## AgMnInTe3 (space group Cm), spins parallel
PBEsol+U results
atomic volume: 32.7 Å3/atom

## ZrNbPd12Sb2 (space group I4/mmm), ε_[100] = +0.8%, uniaxial
r2SCAN meta-GGA results
cell parameter along the c axis: 7.903 angstrom
mass density: 11.06 g/cc
average nearest-neighbor distance ⟨dNN⟩: 2.781 angstrom
minimum distance from Zr to its nearest neighbors: 2.798 angstrom
longest Zr bond length in the first coordination shell: 2.856 angstrom
average lateral strain: -0.297 %